LDA gives the (110) Al₂FeMn surface in No. 225 (8.2 Å slab) a work function of 4.7 eV. r²SCAN predicts that the (112̄0) Cu₅AgCo surface in No. 160 (6.5 Å slab) has a work function of 4.3 eV. r²SCAN gives the (010) AuPtNb surface in No. 63 (14.9 Å slab) a work function of 5.3 eV. r²SCAN predicts that the (112̄0) ZnCuHf surface in No. 187 (6.4 Å slab) has a work function of 4.5 eV. AM05 predicts that the (100) La₄SrTe₅ surface in No. 139 (4.5 Å slab) has a work function of 2.5 eV. HSE12s gives a (110) surface slab of AlPt₂Ti (roughly 8 Å in thickness, outermost Al sites occupied by Sn) a work function of 4.4 eV. PBEsol gives the (010) CoHfSi₃ surface in No. 65 (10.2 Å slab) a work function of 5.1 eV. PBEsol gives a (001) surface slab of PtCo₂ (roughly 11 Å in thickness, outermost Co sites occupied by Rh) a work function of 5.3 eV. r²SCAN gives the (101̄0) Al₂W₃Ti₃ surface in No. 155 (6.1 Å slab) a work function of 4.0 eV. r²SCAN predicts that the (111) Rh₆Ti₂B surface in No. 225 (9.0 Å slab) has a work function of 5.2 eV. HSE12 predicts that the (100) surface of Pd8InAl2 in C2/m (6.4 Å film) has a work function of 4.6 eV. r2SCAN+D3(BJ) gives the (010) Sn₂Au₃Pd₄ surface in No. 12 (8.3 Å slab) a work function of 4.7 eV.